Calculated properties

Within DFT-PBEsol, neutral B_{i} in cubic BaCa3Pd (Pm-3m, No. 221) (40-atom supercell, referenced to the pure elements) is found to have a ΔE_f of 1.56 eV. SrCaAuO2Cl (P2/m) was studied in DFT-r2SCAN (remark: doubtful), where its m_e* equals 0.60 m_e. tetragonal Ga3NbTi4(100) (I4/mcm, No. 140) (d_slab = 10.1 Å) was studied in r²SCAN+D3(BJ)-ATM, where its WF equals 4.12 eV. Neutral Ir_{In} (12-fold site) in orthorhombic In4IrPtSc2 (Amm2, No. 38) (24-atom supercell, referenced to the pure elements) was studied in vdW-DF-cx (remark: doubtful: it includes the strain energy of another functional's geometry), where its ΔE_f equals 0.66 eV.